DFT results

Task: estimate the r2SCAN ΔSCF on r2SCAN+rVV10 geometries result for a surface O atom (bonded to H and Si, and to W of the adsorbate; donating an H bond to O; 0.1 Å below the adsorbate-free surface's top heavy atom) beside the adsorbed product of the step O-WCl4* + H2O → O-WCl3(OH)* + HCl (earlier: WCl5 binds at O-H and loses Cl as HCl) on α-cristobalite SiO2(101) with 4.9 single silanols per nm² (coverage 0.61 per nm²) (remark: its lab check passed, but had no case like this; the product may have lower forms).
Answer: O 1s XPS binding energy referred to the vacuum level of the surface before adsorption and calibrated to a single measured peak 539.25 eV, O 1s binding energy shift relative to the substrate peak 1.28 eV, initial-state part of BE(O 1s) − BE(substrate O 1s) 1.34 eV and final-state contribution to the O 1s core-level shift relative to the substrate peak -0.06 eV